Computed values

With r2SCAN+D3(BJ)-ATM, we obtain for tetragonal ordered NaBeAs$_{0.75}$P$_{0.25}$ (space group I4mm, tetragonal) a formation energy of -0.53 eV/atom.